Simulation summary

* ZrTiSn, (001) film, about 8 Å thick (on the ordered crystal's own axes): r²SCAN (remark: doubtful) workfunction 3.37 eV
* Y2Pd3CuGa4 in P-4m2, neutral Y-on-Pd antisite (4-fold site), 30-atom cell, from the pure elements: BEEF-vdW (remark: doubtful: it includes the strain energy of another functional's geometry) formation enthalpy 1.96 eV
* GaNi5Se2, neutral Se monovacancy (VSe) in a sheet, supercell size: 32 atoms: PBEsol (remark: doubtful) workfunction 4.93 eV
* MgCu2SiSe3Te in Cm, (010) surface, 8.2 Å film: r²SCAN ionization energy 5.69 eV
* As2CdLa2O2Zn in #115: HSE06 calculated max. energy gap near EF 1.653 eV, calculated HOMO-LUMO gap 1.653 eV
* InAlTe2 in R3m, (11-20) surface, 4.1 Å film: BEEF-vdW (remark: doubtful: it includes the strain energy of another functional's geometry) surface energy per unit area 0.04 J m⁻²
* PtSe6Sn2 in #12, two-dimensional (2D) nanosheet, 1 monolayer: r2SCAN+rVV10 calculated E_gap 1.25 eV
* CuFeNiPd8 in #8: r2SCAN+rVV10 near-Fermi-level density of states (DOS, window half-width ≈ 0.4 eV) 0.794 states/eV per atom, spin polarization near the Fermi level -44.55 %, largest local spin magnetic moment μ_spin 3.611 μ_B
* Co2NbTe3 in #11: r2SCAN+rVV10 near-Fermi-level density of states (DOS, window half-width ≈ 0.4 eV) 0.457 states/eV per atom, spin polarization near the Fermi level -43.08 %, largest local spin magnetic moment μ_spin 1.632 μ_B
* B4O7Zn in #63, Al substitutional on B (AlB) (site 1 of 2), site fraction 1/16: HSE06 (remark: doubtful: it includes the strain energy of another functional's geometry) energy of substitution -1.04 eV
* Ga2La5Sn in #140, neutral Ga-on-La antisite defect (GaLa) (14-fold site), supercell size: 32 atoms: PBEsol near-Fermi-level density of states (DOS, window half-width ≈ 0.4 eV) 1.134 states/eV per atom
* As4CaHfY2 in #10: mBEEF near-Fermi-level density of states (DOS, window half-width ≈ 0.4 eV) 0.123 states/eV per atom
* Y2RuNi3Ga4 in P-4m2, neutral Ru-on-Y antisite, 30-atom cell, from the pure elements: HSE06 (remark: doubtful: it includes the strain energy of another functional's geometry) formation enthalpy 3.88 eV
* Ba5Mg in #123, (110) slab, 9.2 Å thick: PBEsol surface energy per unit area 0.39 J m⁻²
* Ti4RhPd in P4/mmm, (101) surface, 11.6 Å film: r²SCAN near-Fermi-level density of states (DOS, window half-width ≈ 0.2 eV) 0.786 states/eV per atom
* InPd in #221, Sn substitutional on Pd (SnPd), site fraction 1/16: HSE06 (remark: doubtful: it includes the strain energy of another functional's geometry) energy of substitution 2.75 eV